Computed values

We ran PBEsol+D3 on Mg3STe2 in I-4m2 and found that its volume per atom is 28.8 Å³ per atom.

When NbHf$_3$C$_4$ in Pm-3m is calculated with DFT-PBEsol, the isotropic aggregate V$_S$ is 4.133 km s⁻¹ and the Debye temperature from elastic wave velocities is 595.3 K.

We ran DFT-PBEsol on NiB in Cmcm and found that its average DOS within approximately ±0.2 eV of the Fermi level is 0.284 states/eV per atom, its mean magnitude of the group velocity on the Fermi surface is 4.543 10⁵ m/s, its direction-averaged ω$_p$ is 4.952 eV and its direction-averaged ρλ is 10.82 10⁻¹⁶ Ω m².

We ran DFT-PBEsol on Nb$_2$CSi in P-6m2 and found that its average DOS within approximately ±0.2 eV of the Fermi level is 0.433 states/eV per atom, its mean magnitude of the group velocity on the Fermi surface is 3.145 10⁵ m/s, its VRH shear modulus G is 78.04 GPa, its modulus of elasticity (Hill average) is 209.0 GPa, its elastic stiffness c11 is 283.7 GPa and its elastic stiffness c12 is 220.7 GPa.